r²SCAN run on Li2MgGeTe4 in No. 82 finished: energy of formation = -0.74 eV/atom
r²SCAN run on MnGa2SbO8 in No. 65, at 15 gigapascals finished: theoretical band gap = 0.00 eV
MACE-MPA-0 (machine-learned potential) run on ZrCo5 in P6/mmm finished: volume = 13.0 Å³/atom
BLYP+D3 run on BaAl2SnO6 in No. 148 (remark: doubtful: it includes the strain energy of another functional's geometry) finished: energy of formation = -2.76 eV/atom
r²SCAN run on Hf2IrRhMn2Ga2 in No. 115 finished: density of states within about 0.2 eV of the Fermi level = 0.820 states/eV per atom, spin polarisation near the Fermi level = -41.59 %, largest spin moment on one atom = 3.860 μB
GGA-PBEsol run on CsCuC2 in No. 131 finished: shear modulus (Hill average) = 12.01 GPa, Young's modulus (Hill average) = 31.71 GPa, elastic constant C11 = 154.4 GPa, elastic constant C12 = 3.93 GPa, elastic constant C13 = 8.03 GPa
GGA-PBEsol run on TiCoNi2 in No. 123, (001) in-plane biaxial strain of -2% finished: orbital moment of the most magnetic element = 0.023 μB, energy relative to the unstrained cell = 10.33 meV/atom, mean in-plane stress, positive in tension = -7.587 GPa
r²SCAN run on Na2HCl in No. 123 finished: elastic Debye temperature = 389.0 K
r²SCAN run on C27H20OSe2 in No. 2 finished: mean electron mass = 3.96 m_e
PET-MAD-S 1.6 (machine-learned potential) run on Pb2Ge3Se5 in No. 166 finished: lowest optical phonon at the zone centre (negative if imaginary) = -79.65 cm⁻¹
SCAN+rVV10 run on NbFe2Ni5 in No. 139, constrained to the CrFe2Ni5 lattice finished: density of states within about 0.2 eV of the Fermi level = 0.559 states/eV per atom, spin polarisation near the Fermi level = -75.86 %, largest spin moment on one atom = 2.555 μB
HSE12 run on Cu2Cr3TaS8 in No. 166 (remark: not the ground state) finished: largest spin moment on one atom = 2.986 μB
MACE-MPA-0 (machine-learned potential) run on GdYO4 in No. 8 (remark: without LO-TO splitting) finished: top optical phonon = 873 cm-1
GGA-PBEsol run on B3Al5As3Sb5 in R3m finished: volume = 22.6 Å³/atom
HSEsol run on Au2InBi in No. 123, -0.75% [100] uniaxial strain (remark: doubtful: the k-mesh, or the interpolation on it, may be too coarse) finished: volume = 23.7 Å³/atom
GGA-PBEsol run on MnTiVO4 in No. 8, (010) in-plane biaxial strain of +1.6% finished: volume = 10.4 Å³/atom